Computed values

Ba3Zn4Ga2 [C2/m] by r2SCAN => formation energy -0.31 eV/atom
Ni5In3Sn2 [Cmcm] by HSE06 (remark: doubtful: it includes the strain energy of another functional's geometry) => formation energy -0.27 eV/atom
Co2NiAl3 [P3m1] by PBEsol => formation energy -0.19 eV/atom
In4BiSb3O8 [R-3m, #166] by TM (remark: doubtful: it includes the strain energy of another functional's geometry) => formation energy -1.32 eV/atom